Simulation summary

HISS run on Si vacancy near the SiO2/Si0.75Ge0.25(001) interface (Si0.75Ge0.25 strained to Si), z = 5.0 Å into Si0.75Ge0.25, with z = 0 at interface 1, site surrounded by 1 Ge and 3 Si nearest neighbours (remark: one site in one model; not converged with the cell's size; the same calculation in HSE06 missed its lab check) finished: transition level above valence band of Si0.75Ge0.25 (-1/-2) = 1.03 eV